At the DFT-PBEsol level, wurtzite indium nitride (P6$_{3}$mc) ((0001)-plane biaxial strain: -1.5%) shows a (0001) out-of-plane strain of 1.176 %. According to DFT-PBEsol, WTiCN (P-3m1) ((0001)-plane biaxial strain: -1.5%) has a (0001) out-of-plane strain of 1.034 %. According to DFT-PBEsol, ZrTaNbVC$_{4}$ (R3m) ((0001)-plane biaxial strain: +2%) has a (0001) out-of-plane strain of -1.398 %. According to DFT (r2SCAN), Co$_{2}$Al$_{5}$ (P6$_{3}$/mmc) ((0001)-plane biaxial strain: +1.5%) has a (0001) out-of-plane strain of -0.704 %. According to DFT-PBE, K2ClBr (R-3m) (-1.6% biaxial strain in the (0001) plane) has a (0001) out-of-plane strain of 1.520 %. According to DFT (r2SCAN), Ta$_{3}$Nb$_{2}$VN$_{6}$ (P3) ((0001)-plane biaxial strain: +2.4%) has a (0001) out-of-plane strain of -0.947 %. At the DFT-PBE level, Ta$_{3}$AlC$_{2}$ MAX phase ((0001)-plane biaxial strain: -1%) shows a (0001) out-of-plane strain of 0.646 %. At the DFT-PBEsol level, AgCuAl$_{3}$ (P3m1) ((0001)-plane biaxial strain: -2.4%) shows a (0001) out-of-plane strain of 2.045 %. According to DFT-PBEsol, MgCd$_{3}$Zn$_{4}$O$_{8}$ (P3m1) ((0001)-plane biaxial strain: -1%) has a (0001) out-of-plane strain of 1.046 %. According to DFT-PBEsol, MoRu (P-6m2) ((0001)-plane biaxial strain: -2.4%) has a (0001) out-of-plane strain of 1.435 %. At the DFT-PBE level, ordered Sc$_{0.8}$Al$_{0.2}$N (R-3m) ((0001)-plane biaxial strain: -1.2%) shows a (0001) out-of-plane strain of 0.470 %. According to DFT-PBEsol, LaNi$_{2}$Zn (P6$_{3}$/mmc) ((0001)-plane biaxial strain: -1.2%) has a (0001) out-of-plane strain of 1.205 %. According to DFT-PBE, BiRuO$_{3}$ (R3c) ((0001)-plane biaxial strain: +0.8%) has a (0001) out-of-plane strain of -1.046 %. According to DFT-PBEsol, Mo$_{2}$IrCo (P3m1) ((0001)-plane biaxial strain: -0.5%) has a (0001) out-of-plane strain of 0.341 %. According to rVV10, ordered WSe$_{0.5}$Te$_{1.5}$ (P3m1) ((0001)-plane biaxial strain: +1.2%) has a (0001) out-of-plane strain of -0.629 %. At the DFT-PBEsol level, TaN (tantalum nitride) (P-62m) ((0001)-plane biaxial strain: +1.5%) shows a (0001) out-of-plane strain of -0.674 %. At the PBE+D3(BJ) level, Se (selenium) (P3$_{1}$21) ((0001)-plane biaxial strain: -2.4%) shows a (0001) out-of-plane strain of 1.378 %. According to rev-vdW-DF2, 2H-molybdenum ditelluride ((0001)-plane biaxial strain: +0.75%) has a (0001) out-of-plane strain of -0.384 %. At the DFT (r2SCAN) level, Cr$_{2}$SbTe (P-6m2) ((0001)-plane biaxial strain: -2.4%) shows a (0001) out-of-plane strain of 2.318 %. According to DFT-PBEsol, ScInO$_{3}$ (R3c) ((0001)-plane biaxial strain: -2%) has a (0001) out-of-plane strain of 2.127 %. According to PBE+D3(BJ), ordered GaSe$_{0.25}$S$_{0.75}$ (P3m1) ((0001)-plane biaxial strain: +1.5%) has a (0001) out-of-plane strain of -0.748 %. At the DFT-PBE level, ordered Ba$_{0.5}$Sr$_{0.5}$O (R-3m) ((0001)-plane biaxial strain: -1.5%) shows a (0001) out-of-plane strain of 1.007 %. At the DFT-PBEsol level, MnSnO3 (R3c) (+1% biaxial strain in the (0001) plane) shows a (0001) out-of-plane strain of -1.109 %. According to DFT-PBEsol, ordered AlAs$_{0.5}$Sb$_{0.5}$ (P3m1) ((0001)-plane biaxial strain: +2%) has a (0001) out-of-plane strain of -0.942 %. At the DFT-PBE level, CaAgAs (P-62m) ((0001)-plane biaxial strain: +0.8%) shows a (0001) out-of-plane strain of -0.550 %. According to DFT-PBEsol, MnCo$_{3}$PbGa$_{3}$ (R3) ((0001)-plane biaxial strain: -1%) has a (0001) out-of-plane strain of 1.213 %. According to DFT-PBEsol, LaPrCl$_{6}$ (P-6) ((0001)-plane biaxial strain: +0.8%) has a (0001) out-of-plane strain of -0.681 %. According to DFT-PBE, Nb$_{4}$CN$_{3}$ (P3m1) ((0001)-plane biaxial strain: -1.5%) has a (0001) out-of-plane strain of 1.166 %. At the DFT-PBEsol level, Ba$_{2}$Mn$_{2}$Sb$_{2}$O (P6$_{3}$/mmc) ((0001)-plane biaxial strain: -1%) shows a (0001) out-of-plane strain of 0.850 %. At the DFT-PBEsol level, magnesium metasilicate ilmenite ((0001)-plane biaxial strain: -1.5%) shows a (0001) out-of-plane strain of 0.701 %. At the DFT-PBE level, BaCd$_{2}$P$_{2}$ (P-3m1) ((0001)-plane biaxial strain: -0.8%) shows a (0001) out-of-plane strain of 0.512 %. At the DFT-PBEsol level, TiWTaC$_{3}$ (P3m1) ((0001)-plane biaxial strain: -1.5%) shows a (0001) out-of-plane strain of 1.262 %.